Computed values

CdHgZn2S4 (P3m1), +1.2% biaxial strain in the (0001) plane
functional: Stillinger-Weber (force field)
volume: 22.5 Å³/atom

ZrNb3Si4 (Pm, no. 6)
functional: PET-MAD-S 1.6 (machine-learned potential)
minimum optical phonon frequency ω_min at the Γ point (imaginary modes negative): 149.5 cm^-1